Computed values

HSE06 hybrid DFT run on orthorhombic MoAl (Cmcm, No. 63) finished: lowest optical phonon at the zone centre (negative if imaginary) = 24.88 cm⁻¹
r2SCAN meta-GGA run on hexagonal ScCu2Sn3 (P6/mmm, No. 191), keeping the ScCu2Al3 lattice finished: calculated band gap = 0.00 eV
DFT-LDA run on monoclinic AuSbO4 (C2/c, No. 15) finished: formation energy = -0.95 eV per atom
HSE06 hybrid DFT run on cubic IrRhHgGa (F-43m, No. 216) finished: volume = 15.3 Å³ per atom